Calculated properties

[r²SCAN] Rh3Ni3Nb2 (Pmmm, no. 47): electric field gradient V_zz at Nb = 0.41 ×10²¹ V/m², Nb-site field-gradient asymmetry parameter = 0.48, magnitude of the Nb quadrupole coupling constant = 3.19 MHz, max. NQR freq. (Nb) = 0.522 MHz
[r²SCAN] potassium dawsonite (KAl(CO3)(OH)2): electric field gradient V_zz at C = 2.79 ×10²¹ V/m², C-site field-gradient asymmetry parameter = 0.35
[r2SCAN+U] Fe4OF7 (Cm): electric field gradient V_zz at O = -3.67 ×10²¹ V/m², O-site field-gradient asymmetry parameter = 0.14, magnitude of the O quadrupole coupling constant = 2.27 MHz, max. NQR freq. (O) = 0.679 MHz
[r²SCAN] Zn3SrGe2 (C2/m, no. 12): electric field gradient V_zz at Sr = 0.64 ×10²¹ V/m², Sr-site field-gradient asymmetry parameter = 0.73, magnitude of the Sr quadrupole coupling constant = 4.74 MHz, max. NQR freq. (Sr) = 0.755 MHz
[r²SCAN] NpBi2Li3Se6 (C2/m, no. 12): electric field gradient V_zz at Bi = -2.16 ×10²¹ V/m², Bi-site field-gradient asymmetry parameter = 0.34, magnitude of the Bi quadrupole coupling constant = 22.1 MHz, max. NQR freq. (Bi) = 3.64 MHz
[r²SCAN] In2Ga17 (R-3m): electric field gradient V_zz at In = -0.33 ×10²¹ V/m², In-site field-gradient asymmetry parameter = 0.00, magnitude of the In quadrupole coupling constant = 6.10 MHz, max. NQR freq. (In) = 1.02 MHz
[r2SCAN+rVV10] C12H8B2Br2O2 (P21/c, no. 14): electric field gradient V_zz at B = 3.64 ×10²¹ V/m², B-site field-gradient asymmetry parameter = 0.32, magnitude of the B quadrupole coupling constant = 3.57 MHz, max. NQR freq. (B) = 1.81 MHz, electric field gradient V_zz at O = 10.1 ×10²¹ V/m², O-site field-gradient asymmetry parameter = 0.08
[r2SCAN+rVV10] BaBiTe2F (P4/nmm): electric field gradient V_zz at Ba = 6.03 ×10²¹ V/m², Ba-site field-gradient asymmetry parameter = 0.00, magnitude of the Ba quadrupole coupling constant = 34.4 MHz, max. NQR freq. (Ba) = 17.2 MHz, electric field gradient V_zz at Bi = -33.4 ×10²¹ V/m², Bi-site field-gradient asymmetry parameter = 0.00
[r²SCAN] antiperovskite AlSm3C: electric field gradient V_zz at Al = 0.00 ×10²¹ V/m², electric field gradient V_zz at C = 0.00 ×10²¹ V/m²
[r²SCAN] Ni2CoSb6 (P-31m, no. 162): electric field gradient V_zz at Co = -3.03 ×10²¹ V/m², Co-site field-gradient asymmetry parameter = 0.00, magnitude of the Co quadrupole coupling constant = 30.8 MHz, max. NQR freq. (Co) = 6.59 MHz, electric field gradient V_zz at Ni = 1.17 ×10²¹ V/m², Ni-site field-gradient asymmetry parameter = 0.00
[r²SCAN] Sn4Mg (P21/c, no. 14): electric field gradient V_zz at Mg = 2.14 ×10²¹ V/m², Mg-site field-gradient asymmetry parameter = 0.42, magnitude of the Mg quadrupole coupling constant = 10.3 MHz, max. NQR freq. (Mg) = 2.99 MHz
[r²SCAN] Sn4P3O12 (R3c, no. 161): electric field gradient V_zz at P = -1.27 ×10²¹ V/m², P-site field-gradient asymmetry parameter = 0.44
[r2SCAN+rVV10] K2TeSe3 (P21/c, no. 14): electric field gradient V_zz at Te = -33.2 ×10²¹ V/m², Te-site field-gradient asymmetry parameter = 0.14
[r²SCAN] ZnPd14Nb (P4/mmm, no. 123): electric field gradient V_zz at Nb = -2.14 ×10²¹ V/m², Nb-site field-gradient asymmetry parameter = 0.00, magnitude of the Nb quadrupole coupling constant = 16.6 MHz, max. NQR freq. (Nb) = 2.76 MHz, electric field gradient V_zz at Zn = -0.30 ×10²¹ V/m², Zn-site field-gradient asymmetry parameter = 0.00
[r²SCAN] Pt4GdLi (F-43m, no. 216): electric field gradient V_zz at Li = 0.00 ×10²¹ V/m², electric field gradient V_zz at Gd = 0.00 ×10²¹ V/m²
[r2SCAN+rVV10] Tl2Sc2NpS6 (C2/m): electric field gradient V_zz at Tl = -8.69 ×10²¹ V/m², Tl-site field-gradient asymmetry parameter = 0.07, electric field gradient V_zz at Sc = 0.45 ×10²¹ V/m², Sc-site field-gradient asymmetry parameter = 0.45, magnitude of the Sc quadrupole coupling constant = 2.40 MHz, max. NQR freq. (Sc) = 0.504 MHz
[r2SCAN+rVV10] ZnBa2As2 (Ibam, no. 72): electric field gradient V_zz at Ba = -4.61 ×10²¹ V/m², Ba-site field-gradient asymmetry parameter = 0.78, magnitude of the Ba quadrupole coupling constant = 26.3 MHz, max. NQR freq. (Ba) = 14.4 MHz, electric field gradient V_zz at Zn = 0.112 ×10²¹ V/m², Zn-site field-gradient asymmetry parameter = 0.75
[r²SCAN] SnLa6Sb (P4/mmm, no. 123): electric field gradient V_zz at Sn = 0.32 ×10²¹ V/m², Sn-site field-gradient asymmetry parameter = 0.00, electric field gradient V_zz at Sb = -0.74 ×10²¹ V/m², Sb-site field-gradient asymmetry parameter = 0.00, magnitude of the Sb quadrupole coupling constant = 9.73 MHz, max. NQR freq. (Sb) = 2.92 MHz
[r²SCAN] CuY3SiS7 (P63, no. 173): electric field gradient V_zz at Y = -5.34 ×10²¹ V/m², Y-site field-gradient asymmetry parameter = 0.75, electric field gradient V_zz at Cu = 9.13 ×10²¹ V/m², Cu-site field-gradient asymmetry parameter = 0.00, magnitude of the Cu quadrupole coupling constant = 48.6 MHz, max. NQR freq. (Cu) = 24.3 MHz
[r²SCAN] Al5Pd4Nb (P4/mmm, no. 123): electric field gradient V_zz at Nb = 5.63 ×10²¹ V/m², Nb-site field-gradient asymmetry parameter = 0.00, magnitude of the Nb quadrupole coupling constant = 43.6 MHz, max. NQR freq. (Nb) = 7.27 MHz
[r²SCAN] LiSrLaTeO6 (F-43m): electric field gradient V_zz at Li = 0.00 ×10²¹ V/m², electric field gradient V_zz at Sr = 0.00 ×10²¹ V/m², electric field gradient V_zz at La = 0.00 ×10²¹ V/m², electric field gradient V_zz at Te = 0.00 ×10²¹ V/m², electric field gradient V_zz at O = 7.88 ×10²¹ V/m², O-site field-gradient asymmetry parameter = 0.46
[r2SCAN+rVV10] GaCa2NaCl6 (R3, no. 146): electric field gradient V_zz at Na = 0.23 ×10²¹ V/m², Na-site field-gradient asymmetry parameter = 0.00, magnitude of the Na quadrupole coupling constant = 0.576 MHz, max. NQR freq. (Na) = 0.288 MHz, electric field gradient V_zz at Ga = 1.27 ×10²¹ V/m², Ga-site field-gradient asymmetry parameter = 0.00
[r²SCAN] ZnCd3O4 (P-43m, no. 215): electric field gradient V_zz at Cd = 5.74 ×10²¹ V/m², Cd-site field-gradient asymmetry parameter = 0.00, electric field gradient V_zz at Zn = 0.00 ×10²¹ V/m², electric field gradient V_zz at O = 1.56 ×10²¹ V/m², O-site field-gradient asymmetry parameter = 0.00, magnitude of the O quadrupole coupling constant = 0.965 MHz
[r²SCAN] SnGa2Ag2 (C2/m, no. 12): electric field gradient V_zz at Sn = -18.2 ×10²¹ V/m², Sn-site field-gradient asymmetry parameter = 0.30
[r²SCAN] Sr3Cu4Ag2 (C2/m): electric field gradient V_zz at Ag = 8.70 ×10²¹ V/m², Ag-site field-gradient asymmetry parameter = 0.17
[r²SCAN] K2CeP2O8 (P21/c, no. 14): electric field gradient V_zz at Ce = 11.9 ×10²¹ V/m², Ce-site field-gradient asymmetry parameter = 0.88
[r²SCAN] V2La2N3 (C2/m, no. 12): electric field gradient V_zz at La = -16.5 ×10²¹ V/m², La-site field-gradient asymmetry parameter = 0.54, magnitude of the La quadrupole coupling constant = 82.2 MHz, max. NQR freq. (La) = 17.1 MHz, electric field gradient V_zz at V = -6.37 ×10²¹ V/m², V-site field-gradient asymmetry parameter = 0.67
[r²SCAN] PtCuAg2 (Pmm2): electric field gradient V_zz at Cu = -1.74 ×10²¹ V/m², Cu-site field-gradient asymmetry parameter = 0.83, magnitude of the Cu quadrupole coupling constant = 9.27 MHz, max. NQR freq. (Cu) = 5.14 MHz
[r2SCAN+rVV10] ThSe2 (Pnma, no. 62): electric field gradient V_zz at Th = -18.9 ×10²¹ V/m², Th-site field-gradient asymmetry parameter = 0.45, magnitude of the Th quadrupole coupling constant = 1421 MHz, max. NQR freq. (Th) = 411 MHz
[r²SCAN] Pd3AuB (Amm2): electric field gradient V_zz at B = -0.23 ×10²¹ V/m², B-site field-gradient asymmetry parameter = 0.63, magnitude of the B quadrupole coupling constant = 0.222 MHz, max. NQR freq. (B) = 0.118 MHz
[r²SCAN] In2Ir4BaGe4 (I-42m, no. 121): electric field gradient V_zz at Ba = 0.61 ×10²¹ V/m², Ba-site field-gradient asymmetry parameter = 0.00, magnitude of the Ba quadrupole coupling constant = 3.48 MHz, max. NQR freq. (Ba) = 1.74 MHz, electric field gradient V_zz at In = -22.3 ×10²¹ V/m², In-site field-gradient asymmetry parameter = 0.49
[r²SCAN] Na2SiAs2 (Ibam, no. 72): electric field gradient V_zz at As = -16.0 ×10²¹ V/m², As-site field-gradient asymmetry parameter = 0.98, magnitude of the As quadrupole coupling constant = 120 MHz, max. NQR freq. (As) = 68.9 MHz